Simulation summary

Task: estimate the GGA-PBEsol result for polar orthorhombic (Pca21) HfO2 with Mg on 3.12% of the cation sites and compensating vacancies on 1.56% of the O sites ((111) film, -1% biaxial strain, one Hf31MgO63 SQS, lowest-barrier unconstrained switching path found, 32 f.u.) (remark: not checked against measurements).
Answer: activation barrier for ferroelectric switching 27.2 meV per formula unit

Task: estimate the ωB97M-V/SMD//B3LYP-D4 result for the aqueous cleavage of the Ti-N bond of Ti(OOH)(OH)2-NHTi(OH)3 (a cluster model of titanium nitride in peroxide) by HF2⁻ (3 further explicit waters, etchant at 1 mol/L, a path on which the metal first binds the new group) (remark: this method missed its lab check; the metal has fewer neighbors than in many solids, so may react far more easily than its film; the metal may hold too few waters; ωB97M-V's barriers on metals are below measured ones; forms with a further bridge, which can be much lower, were left out).
Answer: gas-phase electronic contribution to the activation free energy at 25 °C 2.2 kJ/mol, continuum solvation term of the activation Gibbs energy ΔG‡ at 25 °C 33.9 kJ/mol, ZPE contribution to ΔG‡ at 25 °C -10.3 kJ/mol, thermal enthalpy correction to ΔG‡ (excluding ZPE) at 25 °C 1.9 kJ/mol and −TΔ‡S (25 °C) -4.2 kJ/mol

Q: What does RPBE//rev-vdW-DF2 give for *CCHCHCHCCC + *O → *CCCHCHCCC + *OH on Mo(110) (remark: not checked against measurements)?
A: The reaction energy with each species adsorbed separately is 0.66 eV.

Task: estimate the PBE0-D3(BJ)//ωB97X-D3(BJ) result for the gas-phase dissociative electron attachment e⁻ + PbMe → Pb + CH3⁻ (remark: not checked against measurements; an atom's spin-orbit lowering may be too small).
Answer: Eth (thermochemical, 0 K) 1.66 eV

Q: What does rev-vdW-DF2 give for the reaction Rh(CH2CHCH2)* → Rh* + CH2CHCH2* on Si-terminated MnP-type RhSi(011) (axes b < a < c) (remark: this method missed its lab check; no saddle was found on the path)?
A: The activation energy along the proposed path, from the adsorbed reactant is 1.04 eV.

Task: estimate the rev-vdW-DF2 on r²SCAN+rVV10 geometries result for the reaction Si-O + NH3 → Si-NH2 + H-O of one molecule with one Si-O bond in Si4O5N2 in the amorphous state (at one 1.67 Å bond selected for low transition-state and product energies, attacked Si coordinated by 3 O and 1 N, leaving O by 2 Si, Si–O–Si angle 91°) (remark: the same calculation in r2SCAN+rVV10 missed its lab check on reaction energies; a learned potential made the glass; other bonds change too).
Answer: energy change on reaction, starting from the free gas and the gas-free glass (negative when favoured) -0.42 eV

Q: What does RPBE//r²SCAN+rVV10 give for the reaction N(surface) + 1/2 O2(g) → O(surface) + 1/2 N2(g) on initially bare cubic TaN(100), after replacing 10.4 N per nm² by O (0.77 nm² slab cell) (remark: not checked against measurements; a rebuilt layer, which a real surface needn't reach; the starting surface has a lower form)?
A: The integral reaction energy at this coverage, averaged from zero coverage is -2.86 eV.

Task: estimate the RPBE ΔSCF on r²SCAN+rVV10 geometries result for a C atom (bonded to 3 H and C; one of 2 alike) of intact adsorbed acetone on bare Ru(0001) (coverage 0.99 per nm²).
Answer: carbon 1s electron binding energy below the Fermi level after calibration against a single experimental peak 284.42 eV

Task: estimate the r²SCAN result for the Σ33 (441)[1-10] symmetric tilt grain boundary in fcc Ir (remark: may include another fault beside the boundary).
Answer: minimum Ir-Ir distance 2.48 Å

Q: What does ωB97X-D3(BJ) give for an intermediate minimum on the potential energy surface for the gas-phase ligand exchange MoOCl3 + AlH3 → MoH(O)Cl2 + AlH2Cl (doublet, with both the old and the new bonds)?
A: The Mo–Cl distance (bond broken in the reaction) is 2.44 Å, the Mo-Cl MBO (bond broken on reaction) is 0.61, the Al–H distance (bond broken in the reaction) is 1.74 Å, the Al-H MBO (bond broken on reaction) is 0.38, the Mo–H separation for the bond created by the reaction is 1.80 Å and the Mo-H Mayer bond order (bond formed by the reaction) is 0.55.

Task: estimate the r²SCAN on r²SCAN+rVV10 geometries result for the reaction In-O + HF → In-F + H-O of one molecule with one In-O bond in In2O3 in the amorphous state (for one 2.08 Å In–O bond chosen for its low-energy transition state, attacked In coordinated by 5 O, leaving O by 3 In, In–O–In angles 118° and 119° to that bond) (remark: the same calculation in r2SCAN+rVV10 missed its lab check on reaction energies; a learned potential made the glass; other bonds change too; the search is unsure in glasses with a metal; the molecule falls apart with no barrier; the attacked bond doesn't fully break; the energy may include a settling of the glass).
Answer: energy change on reaction, starting from the free gas and the gas-free glass (negative when favoured) -0.85 eV

Q: What does B3LYP-D4/C-PCM give for the 2nd intermediate in Ge-O cleavage with HF2⁻(aq) as the etching species and the Ge(OH)F2-OGe(OH)3 cluster standing in for GeO2 (3 further explicit waters, etchant at 1 mol/L, associative path; at this point: adduct)?
A: The d(Ge–O) for the bond to the leaving group is 1.880 Å.